Simulation summary

DFT (PBEsol) gives YScSi [I4/mmm, no. 139] (remark: without LO-TO splitting) a highest phonon wavenumber at q = 0 (without LO–TO splitting) of 279 cm-1.

DFT (PBEsol) predicts that V5Al [Cmmm] (remark: without LO-TO splitting) has a highest phonon wavenumber at q = 0 (without LO–TO splitting) of 390 cm-1.

DFT (PBEsol) gives Ta2RuPt [C2/m] (remark: without LO-TO splitting) a highest phonon wavenumber at q = 0 (without LO–TO splitting) of 208 cm-1.

DFT (PBEsol) predicts that Au₂Cu₂Sn [P4/mbm, no. 127] (remark: without LO-TO splitting) has a highest phonon wavenumber at q = 0 (without LO–TO splitting) of 213 cm-1.